Simulation summary

Na2CuO2 (space group Immm) | r²SCAN | electron effective mass m* 1.80 m₀
RbMg4Sb3 (space group P4/mmm) | r2SCAN+rVV10 | electron effective mass m* 0.39 m₀
Na2Mg2(C2O4)3·2H2O (space group P21/c) | r2SCAN+rVV10 | electron effective mass m* 11.00 m₀
MnTiSe3 (space group P21/m) | r2SCAN+rVV10 | electron effective mass m* 1.30 m₀